{"formula": "double perovskite BiLuSr₂O₆", "xc": "r2SCAN shifted to the HSE06 gap", "refractive index at 589 nm nearly normal to the ab plane": 2.06, "refractive index nb at 589 nm": 2.07, "principal refractive index at 589 nm (8° from a)": 2.08}